Computed values

Task: estimate the HSE06 on r2SCAN geometries result for an H atom (neighbours Ga at 1.54 Å (which has 3 O); nearest O at 2.39 and 2.78 Å) at an O vacancy holding one H (charge -1; as H on metal; the missing O was bonded to 1 In and 2 Ga; nearest metals Ga at 1.5 Å, Zn at 1.6 Å, Zn at 2.3 Å, Ga at 2.5 Å and Ga at 3.0 Å) in amorphous form of InGaZnO4 (remark: such values missed their lab check, which had only other elements; a learned potential made the glass; metals trap two of the electrons, and in HSE06 such forms are almost never as stable as charge +1).
Answer: electric quadrupole coupling constant C_Q of the ²H nucleus 0.077 MHz and asymmetry parameter of the nuclear quadrupole interaction 0.09